Calculated properties

Compound & Case & Theory & B-O Wiberg bond order (bond to the leaving group) & IAO charge on the central B atom [e] & IAO charge on the leaving O [e] & new-bond B–F Wiberg index \\
\hline
first intermediate in the aqueous cleavage of the B-O bond of B(OH)2-OSi(OH)3 (a cluster model of borosilicate glass) by HF2⁻ & 6 further explicit waters, etchant at 1 mol/L, associative path; at this point: adduct & ωB97M-V/SMD//B3LYP-D4 & 0.77 & 0.92 & -0.90 & 0.65 \\